First-principles data

[hybrid DFT (HSE06)] 4H-silicon carbide, Al_i (remark: this charge state isn't settled): closest aluminum–carbon distance, charge state +3 = 1.88 Å, closest aluminum–carbon distance, charge state +2 = 1.88 Å, closest aluminum–carbon distance, charge state +1 = 1.83 Å
[hybrid DFT (HSE06)] B4C (Cm), interstitial Al: closest aluminum–carbon distance, charge state +3 = 1.87 Å, closest aluminum–boron distance, charge state +1 = 1.93 Å, closest aluminum–carbon distance, charge state -1 = 1.93 Å, closest aluminum–carbon distance, charge state -2 = 1.95 Å